TbNi4B (space group #191)
functional: DFT (r2SCAN)
remark: 4f levels left out
theoretical bandgap energy: 0.00 eV

Li7CuAl8O16 (space group #166)
functional: hybrid DFT (HSE06)
theoretical bandgap energy: 4.32 eV

Y2OS2 (space group #62)
functional: hybrid DFT (HSE06)
theoretical bandgap energy: 2.44 eV

Al7Sb5Te3 (space group #160)
functional: hybrid DFT (HSE06)
theoretical bandgap energy: 1.61 eV